Calculated properties

PBEsol predicts that Ga₄PAs₃ (space group No. 38) has a K_0 of 73 GPa.